DFT results

At the r²SCAN level, Ag9Li (Pmmm, orthorhombic) (remark: doubtful: the k-mesh, or the interpolation on it, may be too coarse) shows an electronic density of states near the Fermi level (within about 0.2 eV) of 0.263 states/eV per atom.
At the LDA level, TiW2Al6 (C222, orthorhombic) (at 3 GPa) shows an electronic density of states near the Fermi level (within about 0.2 eV) of 0.794 states/eV per atom.
At the BEEF-vdW level, Zr2Nb2Ge3 (C2/m, monoclinic) (+2.25% biaxial strain in the (001) plane) shows an electronic density of states near the Fermi level (within about 0.2 eV) of 0.463 states/eV per atom.
According to LDA, Ni3Ga (I4/mmm, tetragonal) has an electronic density of states near the Fermi level (within about 0.2 eV) of 1.261 states/eV per atom and an avg. Fermi velocity v_F of 1.885 10⁵ m/s.
At the TASK level, Mn (elemental manganese) (P63/mmc, hexagonal) (at 10 GPa) shows an electronic density of states near the Fermi level (within about 0.2 eV) of 1.164 states/eV per atom.
According to r²SCAN, Ca2RuO4 (dicalcium ruthenate) (I4/mmm, tetragonal) has an electronic density of states near the Fermi level (within about 0.2 eV) of 0.453 states/eV per atom.
According to r²SCAN, CrPt4Ag3 (I4/mmm, tetragonal) has an electronic density of states near the Fermi level (within about 0.2 eV) of 0.504 states/eV per atom, a spin polarization around the Fermi energy of 17.30 % and a maximum local spin moment of 3.255 μ_B.
According to HSE06, Co2RuSi2 (R3m, rhombohedral) has an electronic density of states near the Fermi level (within about 0.2 eV) of 0.251 states/eV per atom, a spin polarization around the Fermi energy of -18.60 % and a maximum local spin moment of 1.371 μ_B.
At the PBEsol level, In3SiSn4 (Cmmm, orthorhombic) (remark: doubtful: the k-mesh, or the interpolation on it, may be too coarse) shows an electronic density of states near the Fermi level (within about 0.2 eV) of 0.439 states/eV per atom.
According to r²SCAN, AuMgBi (P3m1) has an electronic density of states near the Fermi level (within about 0.2 eV) of 0.354 states/eV per atom and an avg. Fermi velocity v_F of 8.981 10⁵ m/s.
At the PBEsol level, Fe4CoAl5 (P4/mmm, tetragonal) shows an electronic density of states near the Fermi level (within about 0.2 eV) of 0.930 states/eV per atom, a spin polarization around the Fermi energy of -66.67 %, a maximum local spin moment of 0.735 μ_B, a magnetocrystalline anisotropy K per atom (K > 0 for an easy axis) of 0.003 meV/atom, a uniaxial magnetocrystalline anisotropy constant K_u (positive for easy axis) of 0.042 MJ/m³ and a M_orb for the most magnetic atomic species of 0.040 μ_B.
At the v2-sregTM level, Pt4CoAl5 (P4/mmm, tetragonal) (+1.5% shear strain between [001] and [100]) shows an electronic density of states near the Fermi level (within about 0.2 eV) of 0.337 states/eV per atom, a spin polarization around the Fermi energy of 7.14 % and a maximum local spin moment of 0.872 μ_B.
At the PBEsol level, Hf4N3 (R-3m, rhombohedral) (-1.5% biaxial strain in the (0001) plane) shows an electronic density of states near the Fermi level (within about 0.2 eV) of 0.451 states/eV per atom, an E_strain of 9.336 meV/atom and a mean in-plane normal stress in the tension-positive convention of -7.644 GPa.
According to LDA, YCoGa5 (P4/mmm, tetragonal) has an electronic density of states near the Fermi level (within about 0.2 eV) of 0.258 states/eV per atom.
At the PBEsol level, Cr6WSi (Pm-3, cubic) shows an electronic density of states near the Fermi level (within about 0.2 eV) of 0.979 states/eV per atom, an isotropic shear modulus μ (Hill approximation) of 109.0 GPa, an isotropic Young's modulus in the Voigt–Reuss–Hill (VRH) scheme of 287.6 GPa, a C11 of 461.3 GPa, a C12 of 167.3 GPa and a C44 of 89.10 GPa.
According to PBEsol, La3BiSe2 (P-3m1, trigonal) (+1.5% biaxial strain in the (0001) plane) has an electronic density of states near the Fermi level (within about 0.2 eV) of 0.497 states/eV per atom, an E_strain of 3.414 meV/atom and a mean in-plane normal stress in the tension-positive convention of 1.230 GPa.
At the PBEsol level, Fe2Mn (P-3m1, trigonal) shows an electronic density of states near the Fermi level (within about 0.2 eV) of 1.302 states/eV per atom, an avg. Fermi velocity v_F of 2.721 10⁵ m/s, a spin polarization around the Fermi energy of 44.94 %, a maximum local spin moment of 1.965 μ_B, a magnetocrystalline anisotropy K per atom (K > 0 for an easy axis) of 0.032 meV/atom and a uniaxial magnetocrystalline anisotropy constant K_u (positive for easy axis) of 0.487 MJ/m³.
According to PBEsol, CaPd5AlGa (I4mm, tetragonal) has an electronic density of states near the Fermi level (within about 0.2 eV) of 0.364 states/eV per atom.
At the PBEsol level, Ca3CoC4 (C2/m, monoclinic) shows an electronic density of states near the Fermi level (within about 0.2 eV) of 0.306 states/eV per atom, an isotropic shear modulus μ (Hill approximation) of 33.88 GPa, an isotropic Young's modulus in the Voigt–Reuss–Hill (VRH) scheme of 88.55 GPa, a ν_H of 0.307, a polycrystalline longitudinal sound velocity of 6.189 km/s and a polycrystalline transverse sound velocity of 3.268 km/s.
At the HSE06 level, Rh5Ni3 (I-4m2, tetragonal) shows an electronic density of states near the Fermi level (within about 0.2 eV) of 0.575 states/eV per atom, a spin polarization around the Fermi energy of -12.32 % and a maximum local spin moment of 1.137 μ_B.
According to SOGGA11, TaNi4 (I4/m) has an electronic density of states near the Fermi level (within about 0.2 eV) of 1.390 states/eV per atom.
At the r²SCAN level, Nb2VNi (Ama2, orthorhombic) (-1.6% uniaxial strain along [010]) shows an electronic density of states near the Fermi level (within about 0.2 eV) of 1.273 states/eV per atom, an E_strain of 2.435 meV/atom and a uniaxial stress (tension positive) of -3.309 GPa.
At the HSE06 level, Co4Pt3Mn2 (C2/m, monoclinic) (-2.4% biaxial strain in the (001) plane) shows an electronic density of states near the Fermi level (within about 0.2 eV) of 0.305 states/eV per atom, a spin polarization around the Fermi energy of -30.13 % and a maximum local spin moment of 3.903 μ_B.
At the PBEsol level, Hf3NiN (Cmcm) shows an electronic density of states near the Fermi level (within about 0.2 eV) of 0.439 states/eV per atom, an isotropic shear modulus μ (Hill approximation) of 99.88 GPa, an isotropic Young's modulus in the Voigt–Reuss–Hill (VRH) scheme of 254.2 GPa, a ν_H of 0.272, a polycrystalline longitudinal sound velocity of 4.895 km/s and a polycrystalline transverse sound velocity of 2.738 km/s.
According to HSE06, Ga3AlNAs3 (R3m) has an electronic density of states near the Fermi level (within about 0.2 eV) of 0.042 states/eV per atom.
At the optB88-vdW level, NbV2Pb6 (C222, orthorhombic) shows an electronic density of states near the Fermi level (within about 0.2 eV) of 0.804 states/eV per atom, a spin polarization around the Fermi energy of 5.35 % and a maximum local spin moment of 2.148 μ_B.
According to PBEsol, Nb7Ni (Im-3m) has an electronic density of states near the Fermi level (within about 0.2 eV) of 0.947 states/eV per atom, an isotropic shear modulus μ (Hill approximation) of 63.52 GPa, an isotropic Young's modulus in the Voigt–Reuss–Hill (VRH) scheme of 171.1 GPa, a C11 of 297.4 GPa, a C12 of 131.3 GPa and a C44 of 53.05 GPa.
At the HSE06 level, ZrRuIr2 (P4/mmm, tetragonal) shows an electronic density of states near the Fermi level (within about 0.2 eV) of 0.646 states/eV per atom and an avg. Fermi velocity v_F of 7.056 10⁵ m/s.
At the r²SCAN level, BaAu2Al2 (P4/nmm, tetragonal) shows an electronic density of states near the Fermi level (within about 0.2 eV) of 0.575 states/eV per atom.
At the LDA level, TaMoN (P4/nmm) (-2% uniaxial strain along [001]) shows an electronic density of states near the Fermi level (within about 0.2 eV) of 0.282 states/eV per atom.
According to MS-B86bl, GaS (gallium monosulfide) (Fm-3m, cubic) (on the lattice of GaSe) has an electronic density of states near the Fermi level (within about 0.2 eV) of 0.503 states/eV per atom and an avg. Fermi velocity v_F of 7.389 10⁵ m/s.
According to PBEsol+SOC, EuZnBi (P63/mmc) has an electronic density of states near the Fermi level (within about 0.2 eV) of 0.923 states/eV per atom, a maximum local spin moment of 6.594 μ_B and a magnitude of the largest atomic orbital magnetic moment of 0.201 μ_B.